Simulation summary

crystal  space group  case  method  remark  result
monoclinic Al2In3PSb4  C2  ε_biax = +3% in the (001) plane, all other strains zero  HSE06  -  electron effective mass 0.05 m_e
Na4AlGaF10  C2/m  -  rev-vdW-DF2  -  calculated smallest direct gap 5.902 eV
cubic strontium metasilicate (SrSiO3)  Pm-3m  (001)-plane biaxial strain: -0.5%  rSCAN  -  electron effective mass 0.34 m_e
trigonal CaS3Sn2  P-3m1  under 4.5 GPa pressure  HSE06  -  change in volume -6.471 %
trigonal Ge3S4Te2  P3m1  (0001)-plane biaxial strain: +1%  r2SCAN+D3(BJ)  doubtful  volume 22.5 Å³/atom
monoclinic FeMn5  Cm  -  PBEsol  -  lowest optical phonon at the zone centre (negative if imaginary) 135.7 cm⁻¹
triclinic NbPtS2SeTe  P1  P1 ordering, 60% unlike pairs  LDA  doubtful: it includes the strain energy of another functional's geometry  energy relative to the P1 order with 80% unlike pairs 2.280 meV/atom
orthorhombic Mg3Ni4Sr2Zn3  Cmmm  -  r2SCAN  -  density of states within about 0.4 eV of the Fermi level 0.475 states/eV per atom
triclinic BrI3InSc  P1  with the lattice vectors of AuScBrI3  HSE06  -  calculated smallest direct gap 2.007 eV
monoclinic Fe3Mn  P2/m  -  rev-vdW-DF2  -  formation energy 0.05 eV/atom
MgB2GeO6  R-3  +4.5% shear strain between [1-100] and [0001]  HSE06  -  calculated smallest direct gap 6.776 eV; hole mass (harmonic mean over directions) 1.495 m_e; energy relative to the unstrained cell 3.998 meV/atom; shear stress 3.260 GPa
tetragonal Cu2FePt3  P4/mmm  -  r2SCAN  -  magnetic moment 0.69 μB/atom
tetragonal CsHg4KNa2P4  I4mm  -  r2SCAN  -  calculated band gap 0.00 eV
K2InBiI6  R3  -  PET-MAD-S 1.6 (machine-learned potential)  -  bulk modulus 13 GPa
orthorhombic Co3FeNi  Pmm2  -  HSE06  not the ground state; doubtful: the cells may be in different spin or electronic states, so their differences needn't come from the stated change  magnetic moment 0.64 μB/atom
TaMnSe5  P21/m  -  HSE06  not the ground state; doubtful: it includes the strain energy of another functional's geometry  formation energy -0.67 eV/atom